rev-vdW-DF2 gives CH3CH(CH3)OH* → CH3CH(CH3)O* + H* on Ru(0001) with 3.1 Me-amd per nm² (1.59 nm² cell, Me-amd: N,N'-dimethylacetamidinate) (remark: this method missed its lab check on clean surfaces' barriers) an energy barrier for the surface reaction from the adsorbed initial state of 0.73 eV and an apparent activation energy relative to the gas-phase reactant of 0.34 eV.

optB88-vdW//rev-vdW-DF2 gives the reaction Rh(EtCp)(CO)2* → Rh(EtCp)(CO)* + CO* on Rh(111) precovered with 5.7 NH per nm² (slab area 1.57 × 10⁻¹⁴ cm² per cell) (remark: the same calculation in rev-vdW-DF2 missed its lab check on clean surfaces' barriers) an energy barrier for the surface reaction from the adsorbed initial state of 0.18 eV, an apparent activation energy relative to the gas-phase reactant of -2.36 eV and an ETS(covered) − ETS(clean), both relative to the gas phase of 1.01 eV.

optB88-vdW//rev-vdW-DF2 gives the elementary step HCOOH* + * → COOH* + H* on Ir(100) (remark: the same calculation in rev-vdW-DF2 missed its lab check) an energy barrier for the surface reaction from the adsorbed initial state of 0.44 eV and an apparent activation energy relative to the gas-phase reactant of -0.43 eV.

optB88-vdW//rev-vdW-DF2 predicts that the surface reaction Al(C2H5)3I* → Al(C2H5)3* + I* over θ-CuAl2(101) (Al/Cu termination) (remark: the same calculation in rev-vdW-DF2 missed its lab check; only an estimate, as no saddle converged) has an energy barrier for the surface reaction from the adsorbed initial state of 0.18 eV.

RPBE//rev-vdW-DF2 predicts that COOH(ads) → CO2(ads) + H(ads) on RuAl(110) with mixed Al/Ru termination has an energy barrier for the surface reaction from the adsorbed initial state of 0.99 eV.

rev-vdW-DF2 gives the surface reaction Ni(CH2CHCH2)2(ads) → Ni(CH2CHCH2)(CH2CHCH)(ads) + H(ads) on Al/Ni-terminated NiAl(110) initially covered with CH3 at 6.4 per nm² (slab area 0.94 × 10⁻¹⁴ cm² per cell) (remark: this method missed its lab check on clean surfaces' barriers; the barrier may be far too high, as the path may not begin at the reactant's lowest pose) an energy barrier for the surface reaction from the adsorbed initial state of 1.21 eV and an apparent activation energy relative to the gas-phase reactant of 0.62 eV.

r2SCAN+rVV10//rev-vdW-DF2 gives the reaction SiHCl3* → SiCl3* + H* on Ni/Si-terminated NiSi(111) precovered with 2.6 PF3 per nm² (1.16 nm² cell) (remark: the same calculation in rev-vdW-DF2 missed its lab check on clean surfaces' barriers) an energy barrier for the surface reaction from the adsorbed initial state of 0.81 eV, an apparent activation energy relative to the gas-phase reactant of 0.41 eV and an ETS(covered) − ETS(clean), both relative to the gas phase of 0.56 eV.

optB88-vdW//rev-vdW-DF2 predicts that the CH3CH(CH3)OH* → CH3C(CH3)OH* + H* step on Mo(110) with a PhCH3 precoverage of 1.1 nm⁻² (slab area 1.75 × 10⁻¹⁴ cm² per cell) (remark: the same calculation in rev-vdW-DF2 missed its lab check on clean surfaces' barriers) has an energy barrier for the surface reaction from the adsorbed initial state of 0.95 eV.